{"formula": "interstitial O in amorphous In-Ga-Zn oxide (In:Ga:Zn = 2:1:1)", "xc": "HSE06", "remark": "a learned potential made the glass; not checked against measurements; it may sooner change its charge at most sites; a lower hop is often missed", "standard deviation over sites of the lowest single-hop barrier (charge -2, the spare oxide ion moves on) [eV]": 0.30, "standard deviation over sites of the lowest single-hop barrier (charge 0, the O-O bond passes to another pair of O) [eV]": 0.25}
{"formula": "amorphous indium zinc oxide with an atomic In:Zn ratio of 1:5", "case": "O atom (bonded to 1 In and 4 Zn; to 4 Zn without the defect; 3.75 Å from the defect) at an O vacancy holding two H (charge +2; as one H on metal and a hydroxyl; the missing O was bonded to 2 In and 2 Zn; nearest metals Zn at 1.8 Å, In at 2.4 Å, In at 2.4 Å, Zn at 2.8 Å and Zn at 3.6 Å)", "xc": "LAK on r²SCAN geometries", "remark": "such values missed their lab check; a learned potential made the glass", "C_Q(¹⁷O) [MHz]": 2.59}
{"formula": "Ni substituting for Ti at the coincidence interface of C54 TiSi2(001) with Si-terminated 3C-SiC(111)", "case": "solute on the Ti sublattice 1.7 Å from the interface plane, one solute atom per 0.59 nm² of interface, 3:7 surface-cell coincidence, in-plane rotation of 10.7°, in-plane strains of 1.6% and 1% in SiC, a the shortest and c the longest lattice vector", "xc": "r²SCAN", "remark": "not checked against measurements; an idealized interface, with no sites tried inside the SiC", "solute segregation energy, referenced to a substitutional site in bulk TiSi2 (negative values favour segregation) [eV]": -1.25}
{"formula": "the reaction SiIN(C(CH3)(NCH(CH3)2))(CH(CH3)2)* → SiN(C(CH3)(NCH(CH3)2))(CH(CH3)2)* + I* on Co/Si-terminated CoSi2(110)", "xc": "rev-vdW-DF2", "remark": "this method missed its lab check; the barrier may be too low, as DFT didn't follow the whole path", "intrinsic activation energy of the surface step, from the adsorbed reactant [eV]": 0.23}
{"formula": "amorphous In-Ga-Zn oxide (In:Ga:Zn = 2:3:1)", "case": "O atom (neighbours Ga at 1.89 Å (which has 4 O), Zn at 1.98 Å (4 O), In at 2.13 Å (4 O), Ga at 2.18 Å (5 O); 3.51 Å from the defect) at an O vacancy holding one H (charge 0; as H on metal; the missing O was bonded to 2 In and 2 Ga; nearest metals Ga at 2.0 Å, In at 2.1 Å, Ga at 2.2 Å, In at 2.2 Å and Zn at 3.4 Å)", "xc": "HSE06 on r²SCAN geometries", "remark": "a learned potential made the glass; it may ionize in a larger cell; this form is never the stable one in HSE06", "s-projected atomic spin population (PAW sphere) [electrons]": 0.010, "p-projected spin density integrated over the atomic PAW sphere [electrons]": 0.046}
{"formula": "amorphous indium gallium zinc oxide with an atomic ratio of In:Ga:Zn = 4:1:1", "case": "O atom (bonded to 1 In, 1 Ga and 1 Zn at 1.85 to 2.13 Å), quenched sample no. 6, free of defects", "xc": "r²SCAN with semicore states", "remark": "such values missed their lab check; a learned potential made the glass", "C_Q(¹⁷O) [MHz]": 4.23}
{"formula": "the reaction HfBr4* + Si* → HfBr3* + SiBr* on Si-terminated HfSi(210) (axes b < c < a)", "xc": "r²SCAN+rVV10//rev-vdW-DF2", "remark": "this method puts whole depositions too far uphill", "ΔE_rxn (species adsorbed separately) [eV]": 0.49}
{"formula": "single Co adatom on 1 ML pseudomorphic Cu/Rh(111)", "xc": "PBEsol", "remark": "the same calculation in r2SCAN+rVV10 missed its lab check on metal adatoms; the added element's arrangement is assumed", "E_ads (vs. isolated atom, negative = bound) [eV]": -3.627}
{"formula": "elementary step Al(C2H5)3* → Al(C2H5)2* + C2H5* on Al3Sc(111) (Al/Sc termination) precovered with 6.9 Cl per nm²", "case": "cell cross-section 1.16 nm^2", "xc": "rev-vdW-DF2", "remark": "the layer rearranges into a higher form than its reference, and a lower one may exist", "transition-state Al–C bond length for the bond being broken [Å]": 2.81, "rigid-slab imaginary frequency at the first-order saddle point, given as a positive number [cm-1]": 67, "net charge on the adsorbate at the saddle point (Bader partitioning) [e]": -0.45, "E_ZPE(TS) − E_ZPE(IS) [eV]": 0.05}
{"formula": "amorphous SiO2 with 4.1 F atoms/nm²", "case": "C atom (bonded to 3 H and Al; one of 2 alike) of intact adsorbed AlMe2Cl, surface coverage 0.69 nm⁻²", "xc": "PBEsol ΔSCF on r²SCAN+rVV10 geometries", "remark": "not checked against measurements; one small patch, and a learned potential made the glass; the surface is metastable, as it has a lower form; at best metastable, as a reacted form is lower", "C 1s binding energy shift relative to C bonded to 3 H and Al in gas-phase AlMe2Cl [eV]": -0.92}
{"formula": "α-Ga2O3 (R-3c) with Nb on 6.25% of the Ga sites (2.6×10²¹ cm⁻³)", "case": "periodic array of neutral dopants, at the undoped r2SCAN lattice, no spin-orbit coupling", "xc": "LAK on r²SCAN geometries", "remark": "the same calculation in HSE06 missed its lab check", "computed change in the gap between the host-like VBM and CBM on doping [eV]": 0.303}
{"formula": "wurtzite Al0.75Sc0.25N alloyed with Si at 2.08% of the metal sites and C at 2.08% of the non-metal sites", "case": "zero stress, single Al35Sc12SiCN47 SQS, homogeneous polarization switching via the nonpolar h-BN-like phase", "xc": "LDA", "remark": "the same calculation in r2SCAN+rVV10 missed its lab check; real films switch at far lower fields", "intrinsic coercive field from max. dE/dP along the path, forward switching [MV/cm]": 12.9, "Ec,int from the path's maximum slope, backward direction [MV/cm]": 12.2}